DFT results

At the HISS level, InGa3N4(1 0 0) surface (space group #121) (4.6 Å thick film) (remark: doubtful: it includes the strain energy of another functional's geometry) shows a surface energy γ of 2.46 J/m². According to DFT (LDA), Pd5Se(0 1 0) surface (space group #12) (6.5 Å thick film) (remark: doubtful: it includes the strain energy of another functional's geometry) has a surface energy γ of 1.53 J/m². According to MACE-MPA-0 (machine-learned potential), Ga4AlAs5(0 1 0) surface (space group #8) (4.0 Å thick film) has a surface energy γ of 0.55 J/m². According to DFT (LDA), the (11-20) surface of Ru5RhPt2 (space group P3m1) (6.8 Å film) (remark: doubtful: it includes the strain energy of another functional's geometry) has a surface energy γ of 3.54 J/m². According to DFT-HSE06, Ni2Cu(0 0 1) surface (space group #15) (4.0 Å thick film) (remark: doubtful: it includes the strain energy of another functional's geometry) has a surface energy γ of 1.24 J/m². At the PET-MAD-S 1.6 (machine-learned potential) level, the (001) surface of BaAg4As2 (space group P42/mnm) (8.6 Å film) shows a surface energy γ of 0.71 J/m². According to DFT-HSE06, MoCuAl4(1 0 1) surface (space group #123) (10.1 Å thick film) (remark: doubtful: it includes the strain energy of another functional's geometry) has a surface energy γ of 1.40 J/m². According to r2SCAN+SOC, TiRuRhIn(1 1 0) surface (space group #216) (6.6 Å thick film) (remark: doubtful: it includes the strain energy of another functional's geometry) has a surface energy γ of 2.03 J/m². According to WC, the (100) surface of Sr2Ca2Bi2S (space group I4/mmm) (12.9 Å film) (remark: doubtful: it includes the strain energy of another functional's geometry) has a surface energy γ of 0.69 J/m². At the DFT-HSE06 level, the (100) surface of Au3Ag (space group I4/mmm) (4.1 Å film) (remark: doubtful: it includes the strain energy of another functional's geometry) shows a surface energy γ of 0.97 J/m². According to DFT-PBEsol, Y2Pd2Au(1 0 0) surface (space group #127) (7.4 Å thick film) has a surface energy γ of 1.42 J/m². At the HSE12 level, NaHgSe(0 1 0) surface (space group #12) (8.0 Å thick film) (remark: doubtful: it includes the strain energy of another functional's geometry) shows a surface energy γ of 0.19 J/m².